{"formula": "In3GaAl2P6", "sg": "Cm", "case": "neutral P vacancy (site 6 of 6), 36-atom cell", "xc": "WC", "remark": "doubtful", "net magnetic moment of the simulation cell (spin only) [μB]": 0.001, "maximum local spin moment [μB]": 0.000}
{"formula": "AuAg2", "sg": "Immm", "case": "(100) surface, 7.1 Å thick film", "xc": "HSE06", "electron work function [eV]": 4.34}
{"formula": "LaNiGe2", "sg": "Cmcm", "xc": "SG4", "calculated band gap [eV]": 0.00}
{"formula": "La3YZn3Ga", "sg": "R3m", "xc": "rVV10", "remark": "doubtful: it includes the strain energy of another functional's geometry", "E_form [eV/atom]": -0.40}
{"formula": "Cr2Pt6B", "case": "(111) thin film, approximately 14 Å thick, indexed in the unit cell of the ordered structure", "xc": "r2SCAN", "magnetic moment per atom [μB per atom]": 0.79}
{"formula": "Pb3Hf2SnO9", "sg": "P3m1", "xc": "HSE06", "calculated largest gap near EF [eV]": 4.170, "calculated energy separation between the highest filled and lowest empty states [eV]": 4.170}
{"formula": "MgZn3S2Te2", "sg": "P3m1", "case": "neutral Te-site vacancy (site 2 of 4), 48-atom supercell, referenced to the pure elements", "xc": "HSE06", "remark": "doubtful: it includes the strain energy of another functional's geometry", "E_form [eV]": 2.49}
{"formula": "Ta2Si", "sg": "Pnma", "case": "neutral Ta vacancy (9-fold site), 24-atom cell", "xc": "PBEsol", "density of electronic states g(E) within roughly 0.4 eV on either side of the Fermi level [states/eV per atom]": 0.395}
{"formula": "Pb3CdSSe3", "sg": "Cm", "case": "(010) surface, 4.2 Å thick film", "xc": "HSE06", "ionisation energy [eV]": 5.34}
{"formula": "HfS3", "sg": "P2_1/m", "case": "Ag substituting for S (site 2 of 3), sublattice concentration 1/24", "observed": "undoped HfS3 (ZrSe3 type, P21/m): optical gap = 1.95 eV (diffuse reflectance spectroscopy)", "xc": "HSE06", "calculated largest gap near EF [eV]": 1.405, "calculated energy separation between the highest filled and lowest empty states [eV]": 0.000}
{"formula": "U2Ir2In", "sg": "P4/mbm", "case": "Sn substituting for In, 1 in 6", "xc": "PBEsol", "density of electronic states g(E) within roughly 0.4 eV on either side of the Fermi level [states/eV per atom]": 2.218, "degree of spin polarisation around EF [%]": 26.80, "net magnetic moment of the simulation cell (spin only) [μB]": 6.114, "maximum local spin moment [μB]": 0.534}
{"formula": "In8As3Sb5", "sg": "Cm", "case": "S substituting for As (site 2 of 3), 1 in 9", "xc": "optPBE-vdW", "remark": "doubtful: it includes the strain energy of another functional's geometry", "energy of substitution [eV]": -0.53}
{"formula": "Y2RuAgC", "sg": "P4/mmm", "xc": "r2SCAN", "density of electronic states g(E) within roughly 0.4 eV on either side of the Fermi level [states/eV per atom]": 0.435}
{"formula": "Ti2Co2Cu2GaAl", "sg": "P-4m2", "xc": "PBEsol", "density of electronic states g(E) within roughly 0.4 eV on either side of the Fermi level [states/eV per atom]": 0.760}
{"formula": "Ta6CrGa", "sg": "Pm-3", "xc": "PBEsol", "calculated band gap [eV]": 0.00}
{"formula": "Hf3Ti7Ga3Sb3", "sg": "P-62m", "case": "In substituting for Sb, 1 in 6", "xc": "PBEsol", "density of electronic states g(E) within roughly 0.4 eV on either side of the Fermi level [states/eV per atom]": 0.766}
{"formula": "LiCdBO3", "sg": "P-1", "case": "(001) surface, 5.5 Å thick film", "xc": "rVV10", "ionisation energy [eV]": 6.03}
{"formula": "ScTaO4", "sg": "P2/m", "xc": "rVV10", "remark": "without LO-TO splitting", "highest Γ-point phonon frequency [1/cm]": 681}
{"formula": "beta-InSe", "case": "Zr substituting for In, sublattice concentration 1/16", "xc": "r2SCAN+D3(BJ)", "length of lattice vector a [Å]": 4.050, "lattice parameter c [Å]": 16.68, "average of the 4 shortest interatomic distances from the doping site [Å]": 2.679, "volume change per atom [%]": -0.645}
{"formula": "CaRu2As2", "sg": "I4/mmm", "case": "(100) surface, 4.2 Å film", "xc": "PBEsol", "electron work function [eV]": 4.32}
{"formula": "Ca2MgCu4Si3", "sg": "C222", "case": "La substituting for Ca, sublattice concentration 1/6", "xc": "r2SCAN+SOC", "remark": "doubtful: it includes the strain energy of another functional's geometry", "energy of substitution [eV]": -0.77}
{"formula": "GaO", "sg": "Immm", "case": "(010) surface, 4.0 Å film", "xc": "PBEsol+D3", "electron affinity [eV]": 3.12}
{"formula": "MoCr4", "sg": "I4/m", "case": "(100) surface, 6.5 Å film", "xc": "MS0", "density of electronic states g(E) within roughly 0.2 eV on either side of the Fermi level [states/eV per atom]": 1.069}
{"formula": "Cu2Ge", "sg": "P4/nmm", "case": "neutral Cu vacancy (12-fold site), 24-atom cell", "xc": "BEEF-vdW", "density of electronic states g(E) within roughly 0.4 eV on either side of the Fermi level [states/eV per atom]": 0.340}